DFT results

* BaPbSn<sub>2</sub>O<sub>6</sub> (barium lead tin oxide) (P4/mmm): GGA-PBEsol cell volume per atom 14 Å3/atom